When La3NiAl3Ge2 (space group P-62m) is calculated with r2SCAN-L, the calculated electronic band gap is 0.00 eV.

We ran HSE12s on In2Ga2Te3S (space group Cmcm) and found that its calculated electronic band gap is 0.23 eV.

When AgCu4Sn (space group F-43m) is calculated with HSE12s, the calculated electronic band gap is 0.00 eV.

We ran DSH on C6H8B2Te4 (space group P-1) and found that its calculated electronic band gap is 3.25 eV.